Computed values

(10-10)-oriented BiInO2 surface in R-3m, No. 166, 8.7 Å thick | r2SCAN+D3(BJ)-ATM | surface energy per unit area: 1.0 J m⁻²
BaLi2SiSTeSe2 in Cm, No. 8 | DFT (PBEsol) | average nearest-neighbor distance for selenium atoms: 2.287 Å | average nearest-neighbor distance for tellurium atoms: 2.510 Å
W2NaRb3O8 in P-3m1, No. 164, tantalum-on-tungsten substitution, on 1 of 6 sublattice sites | r2SCAN+rVV10 | substitutional energy: 1.4 eV
InZr4C2Se in P-6m2, No. 187, neutral indium vacancy, simulation box of 32 atoms | r2SCAN meta-GGA | avg. 1NN radial relaxation around the defect (+ outward, − inward): 0.004 Å | largest host-atom relaxation distance: 0.027 Å
CuPdHf4 in P4/mmm, No. 123, neutral palladium-on-copper antisite, 54-atom supercell, referenced to the pure elements | DFT-LDA (remark: doubtful: it includes the strain energy of another functional's geometry) | ΔEf: -1.3 eV
CaBi2SnO6 in R3, N substituting for O (4-fold site), 1 in 18 | DD-r2SCANH (remark: doubtful: the cells may differ in a second way, such as a distortion that only some of them made, so their differences needn't come from the stated change) | calculated largest energy gap near the Fermi level: 2.941 eV | calculated energy gap between occupied and unoccupied states: 2.941 eV
LaAgOSe in P4/nmm | HISS+SOC | calculated Eg^dir: 2.457 eV | harmonic mean of the directional hole effective masses: 0.515 m_e
BiInRb2Br6 in R3, No. 146, strontium-on-rubidium substitution (site 1 of 2), on 1 of 6 sublattice sites | PET-OMat-S (machine-learned potential) | substitutional energy: -0.8 eV
rhombohedral beta-CuCNS, selenium-on-sulfur substitution, on 1 of 8 sublattice sites | r2SCAN meta-GGA | substitutional energy: 0.6 eV
(11-20)-oriented KGeVCl6 surface in P312, No. 149, 13.0 Å thick | r2SCAN meta-GGA | surface energy per unit area: 0.1 J m⁻²
InCu3Ag2 in Cm, No. 8 | optB88-vdW (remark: doubtful: it includes the strain energy of another functional's geometry) | ΔHf: 0.1 eV atom⁻¹
(110)-oriented AlCuNiTi surface in F-43m, No. 216, 10.4 Å thick | DFT-LDA | workfunction: 4.5 eV